With DFT-PBEsol, we obtain for Sc2InGaO6 (space group Cm) (under biaxial strain of +2.4% in the (001) plane) a lattice constant a of 11.66 Å, a lattice constant b of 3.227 Å, a lattice constant c of 6.743 Å, a density of 5.084 g/cm³, a mean distance to the nearest neighbour of 2.006 Å and a shortest distance from Ga to its first shell of neighbours of 1.904 Å.
Calculations on GaAlSb2 (space group P3m1) with DFT (LDA) yield a volume of 28.3 Å³ per atom.
Calculations on CaMn2PAs (space group P3m1) with MACE-MPA-0 (machine-learned potential) (remark: without LO-TO splitting) yield a top optical phonon of 328 cm⁻¹.
With SevenNet-0 (machine-learned potential), we obtain for Cs2AuCuO4 (space group Amm2) a bulk modulus of 28 GPa.
With DFT (r2SCAN), we obtain for an atomically thin sheet of boron nitride an electron affinity of 0.79 eV.
With DFT (r2SCAN), we obtain for Au2PbPSb (space group Amm2) a density of states within about 0.2 eV of the Fermi level of 0.383 states/eV per atom.
Calculations on In2Ga3Al3N8 (space group Pm) (under biaxial strain of -1% in the (001) plane) with DFT (r2SCAN) yield a longest distance from Al to its first shell of neighbours of 1.929 Å and a strain normal to the (001) plane of 0.529 %.
With HSE06@PBE, we obtain for BaSrNI (space group R3m) a computed band gap of 2.55 eV.
With LAK, we obtain for Cu2HfVO4 (space group P4/mmm) a computed band gap of 0.00 eV.
With B3PW91, we obtain for gallium monoarsenide a computed band gap of 1.14 eV. In experiments on it, the band gap is 1.43 eV (sphalerite, at Γ).
With DFT-PBEsol, we obtain for aluminum orthoarsenate (space group P3121) (+4.5% equibiaxial strain in (0001), other strain components zero) a mean distance to the nearest neighbour of 1.707 Å, a shortest distance from Al to its first shell of neighbours of 1.762 Å and a longest distance from Al to its first shell of neighbours of 1.762 Å.
Calculations on HfZr2S6 (space group P-3m1) with PET-MAD-S 1.6+D3(BJ) (machine-learned potential) yield a shear modulus (Hill average) of 24.82 GPa, a Young's modulus (Hill average) of 61.27 GPa, an elastic constant C11 of 137.7 GPa, an elastic constant C12 of 24.77 GPa, an elastic constant C13 of 10.40 GPa and an elastic constant C33 of 40.69 GPa.